With r2SCAN, we obtain for MgZnAlO$_{2}$(BO$_{3}$) in P2/m, monoclinic a ΔH$_{f}$ of -2.69 eV/atom.
With r2SCAN, we obtain for Sc$_{2}$TaAgC$_{2}$ in P6$_{3}$/mmc, hexagonal a mean atomic volume of 14.7 A^3/atom.